hexagonal SiC (4H, P6₃mc) with 3.0×10²¹ Bi atoms/cm³ occupying 6.25% of the C positions, uncharged dopants in a regular array, each on a hexagonal site next to 4 silicon atoms, r2SCAN lattice as before doping, 3m symmetry at the dopant, SOC ignored / HSE06 on r2SCAN geometries (remark: not checked against measurements; another form is close in energy, and other methods may prefer it; the valence band edge is ill-defined) / theoretical mean energy of the lowest majority-spin impurity band in the gap (above the valence band edge): 0.23 eV / theoretical bottom of the lowest majority-spin impurity band in the gap (above the valence band edge): -0.11 eV / theoretical top of the lowest majority-spin impurity band in the gap (above the valence band edge): 0.84 eV / filling of the lowest majority-spin dopant-induced band inside the gap: 100 % / share on Bi of the lowest majority-spin impurity band in the gap: 32 % / share on Bi's neighbors of the lowest majority-spin impurity band in the gap: 17 %
3C-SiC (F-43m) with Al on 6.25% of the C sites (3.0×10²¹ cm⁻³), periodic array of neutral dopants, at the undoped r2SCAN lattice, no spin-orbit coupling / r²SCAN (remark: not checked against measurements; its carriers are neither clearly free nor bound; the valence band edge is ill-defined) / theoretical mean energy of the lowest majority-spin impurity band in the gap (above the valence band edge): 0.71 eV / theoretical bottom of the lowest majority-spin impurity band in the gap (above the valence band edge): 0.51 eV / theoretical top of the lowest majority-spin impurity band in the gap (above the valence band edge): 1.39 eV / filling of the lowest majority-spin dopant-induced band inside the gap: 100 % / share on Al of the lowest majority-spin impurity band in the gap: 21 % / share on Al's neighbors of the lowest majority-spin impurity band in the gap: 33 %
β-Ga2O3 (C2/m) with Mo on 8.33% of the Ga sites (3.2×10²¹ cm⁻³), periodic array of neutral dopants, site beside 6 O, at the undoped r2SCAN lattice, no spin-orbit coupling / HSE06 on r2SCAN geometries (remark: not checked against measurements) / theoretical mean energy of the lowest majority-spin impurity band in the gap (above the valence band edge): 2.39 eV / theoretical bottom of the lowest majority-spin impurity band in the gap (above the valence band edge): 2.23 eV / theoretical top of the lowest majority-spin impurity band in the gap (above the valence band edge): 2.50 eV / filling of the lowest majority-spin dopant-induced band inside the gap: 100 % / share on Mo of the lowest majority-spin impurity band in the gap: 81 % / share on Mo's neighbors of the lowest majority-spin impurity band in the gap: 10 %
hexagonal SiC (4H, P6₃mc) with 1.3×10²¹ Bi atoms/cm³ occupying 2.78% of the C positions, uncharged dopants in a regular array, each on a hexagonal site next to 4 silicon atoms, r2SCAN lattice as before doping, 3m symmetry at the dopant, SOC ignored / TASK on r2SCAN geometries (remark: not checked against measurements; another form is close in energy, and other methods may prefer it; the valence band edge is ill-defined) / theoretical mean energy of the lowest majority-spin impurity band in the gap (above the valence band edge): 0.27 eV / theoretical bottom of the lowest majority-spin impurity band in the gap (above the valence band edge): 0.01 eV / theoretical top of the lowest majority-spin impurity band in the gap (above the valence band edge): 0.99 eV / filling of the lowest majority-spin dopant-induced band inside the gap: 100 % / share on Bi of the lowest majority-spin impurity band in the gap: 29 % / share on Bi's neighbors of the lowest majority-spin impurity band in the gap: 14 %
Al-substituted 3C-SiC (F-43m) at a doping level of 1.5×10²¹ atoms/cm³ (3.12% of C lattice positions), neutral dopants arranged periodically, fixed undoped r2SCAN cell, without spin-orbit interaction / HSE06 on r2SCAN geometries (remark: not checked against measurements; the valence band edge is ill-defined) / theoretical mean energy of the lowest majority-spin impurity band in the gap (above the valence band edge): 0.60 eV / theoretical bottom of the lowest majority-spin impurity band in the gap (above the valence band edge): 0.55 eV / theoretical top of the lowest majority-spin impurity band in the gap (above the valence band edge): 1.22 eV / filling of the lowest majority-spin dopant-induced band inside the gap: 100 % / share on Al of the lowest majority-spin impurity band in the gap: 21 % / share on Al's neighbors of the lowest majority-spin impurity band in the gap: 33 %
Mo-substituted SnO₂ (P42/mnm, 3.12% of the Sn sublattice, dopant concentration 8.6×10²⁰ cm⁻³), neutral dopants arranged periodically, fixed undoped r2SCAN cell, without spin-orbit interaction / LAK on r2SCAN geometries (remark: not checked against measurements) / theoretical mean energy of the lowest majority-spin impurity band in the gap (above the valence band edge): 1.26 eV / theoretical bottom of the lowest majority-spin impurity band in the gap (above the valence band edge): 1.25 eV / theoretical top of the lowest majority-spin impurity band in the gap (above the valence band edge): 1.26 eV / filling of the lowest majority-spin dopant-induced band inside the gap: 100 % / share on Mo of the lowest majority-spin impurity band in the gap: 76 % / share on Mo's neighbors of the lowest majority-spin impurity band in the gap: 9 %
Ga-substituted 3C-SiC (F-43m) at a doping level of 1.5×10²¹ atoms/cm³ (3.12% of C lattice positions), neutral dopants arranged periodically, fixed undoped r2SCAN cell, without spin-orbit interaction / TASK on r2SCAN geometries (remark: not checked against measurements; the valence band edge is ill-defined) / theoretical mean energy of the lowest majority-spin impurity band in the gap (above the valence band edge): 0.63 eV / theoretical bottom of the lowest majority-spin impurity band in the gap (above the valence band edge): 0.43 eV / theoretical top of the lowest majority-spin impurity band in the gap (above the valence band edge): 1.12 eV / filling of the lowest majority-spin dopant-induced band inside the gap: 100 % / share on Ga of the lowest majority-spin impurity band in the gap: 31 % / share on Ga's neighbors of the lowest majority-spin impurity band in the gap: 25 %
Ga-substituted 3C-SiC (F-43m) at a doping level of 3.0×10²¹ atoms/cm³ (6.25% of C lattice positions), neutral dopants arranged periodically, fixed undoped r2SCAN cell, without spin-orbit interaction / TASK on r2SCAN geometries (remark: not checked against measurements; its carriers are neither clearly free nor bound; the valence band edge is ill-defined) / theoretical mean energy of the lowest majority-spin impurity band in the gap (above the valence band edge): 0.72 eV / theoretical bottom of the lowest majority-spin impurity band in the gap (above the valence band edge): 0.50 eV / theoretical top of the lowest majority-spin impurity band in the gap (above the valence band edge): 1.46 eV / filling of the lowest majority-spin dopant-induced band inside the gap: 98 % / share on Ga of the lowest majority-spin impurity band in the gap: 33 % / share on Ga's neighbors of the lowest majority-spin impurity band in the gap: 27 %
3C-SiC (F-43m) with Ga on 3.7% of the C sites (1.8×10²¹ cm⁻³), periodic array of neutral dopants, at the undoped r2SCAN lattice, no spin-orbit coupling / r²SCAN (remark: not checked against measurements; the valence band edge is ill-defined) / theoretical mean energy of the lowest majority-spin impurity band in the gap (above the valence band edge): 0.39 eV / theoretical bottom of the lowest majority-spin impurity band in the gap (above the valence band edge): -0.09 eV / theoretical top of the lowest majority-spin impurity band in the gap (above the valence band edge): 1.44 eV / filling of the lowest majority-spin dopant-induced band inside the gap: 100 % / share on Ga of the lowest majority-spin impurity band in the gap: 32 % / share on Ga's neighbors of the lowest majority-spin impurity band in the gap: 28 %
GaN (P63mc) with Si on 2.78% of the N sites (1.2×10²¹ cm⁻³), periodic array of neutral dopants, at the undoped r2SCAN lattice, no spin-orbit coupling / r²SCAN (remark: not checked against measurements; the valence band edge is ill-defined) / theoretical mean energy of the lowest majority-spin impurity band in the gap (above the valence band edge): 0.39 eV / theoretical bottom of the lowest majority-spin impurity band in the gap (above the valence band edge): 0.15 eV / theoretical top of the lowest majority-spin impurity band in the gap (above the valence band edge): 0.61 eV / filling of the lowest majority-spin dopant-induced band inside the gap: 100 % / share on Si of the lowest majority-spin impurity band in the gap: 22 % / share on Si's neighbors of the lowest majority-spin impurity band in the gap: 28 %
3C-SiC (F-43m) with In on 3.7% of the C sites (1.8×10²¹ cm⁻³), periodic array of neutral dopants, at the undoped r2SCAN lattice, no spin-orbit coupling / r²SCAN (remark: not checked against measurements) / theoretical mean energy of the lowest majority-spin impurity band in the gap (above the valence band edge): 1.24 eV / theoretical bottom of the lowest majority-spin impurity band in the gap (above the valence band edge): 0.79 eV / theoretical top of the lowest majority-spin impurity band in the gap (above the valence band edge): 2.28 eV / filling of the lowest majority-spin dopant-induced band inside the gap: 99 % / share on In of the lowest majority-spin impurity band in the gap: 34 % / share on In's neighbors of the lowest majority-spin impurity band in the gap: 29 %